Within r2SCAN, a Sn2InTe3(11-20) slab [P-3m1] (8.8 Å film) is found to have an electron affinity (EA) of 4.26 eV.

a GaIn2P2As(100) slab [I-4m2] (6.1 Å film) was studied in HSEsol, where its electron affinity (EA) equals 4.62 eV.

Within PBEsol, the (100) surface of Sr2CuGe2O7 [P-421m] (4.1 Å film) is found to have an electron affinity (EA) of 4.14 eV.

Within LDA, the (11-20) surface of CsHgBiF6 [P312] (9.4 Å film) is found to have an electron affinity (EA) of 3.31 eV.